{"compound": "LiNbO3-type LiTaO3", "system": "vanadium-on-Ta substitution", "method": "r2SCAN meta-GGA", "d_NN(V–O) at q = -1 [Å]": 1.77, "displacement of V from the lattice site in charge state -1 [Å]": 0.06, "d_NN(V–O) at q = -2 [Å]": 1.94, "displacement of V from the lattice site in charge state -2 [Å]": 0.04, "d_NN(V–O) at q = -3 [Å]": 2.03, "displacement of V from the lattice site in charge state -3 [Å]": 0.09}